Computed values

PbSn₃O₄, freestanding sheet, uniaxial ε = +2.4% along the shortest lattice translation by PBEsol (remark: doubtful) → IP 4.65 eV
BN, freestanding sheet by revPBE+D3(BJ) → IP 5.73 eV
CdI2, sheet, -1.5% biaxial strain in its plane by PBEsol+D3 → IP 5.90 eV
ordered WSe₁.₅Te₀.₅, freestanding sheet, uniaxial ΔL/L_0 = -1.5% along the in-plane direction orthogonal to a shortest lattice vector by HSE06@PBE (remark: doubtful) → IP 5.30 eV
Bi₄O₃Se₃, freestanding sheet by PBE → IP 5.78 eV
SnO, freestanding sheet by PW91 → IP 5.51 eV
WMo₂S₆, freestanding sheet, in-plane strain: +2.4%, biaxial by HSE06@PBE → IP 5.95 eV
SnBiSbS4, sheet by HSE06 (remark: doubtful) → IP 5.99 eV
Hf₂TiS₃Se₃, freestanding sheet by LAK → IP 6.16 eV
GeTe, freestanding sheet by HSEsol → IP 4.24 eV
W2MoS3Se3, sheet, +2% biaxial strain in its plane by PBE (remark: doubtful) → IP 5.32 eV
AlGa₅Se₆, freestanding sheet, in-plane strain: -0.75%, biaxial by r2SCAN (remark: doubtful) → IP 6.07 eV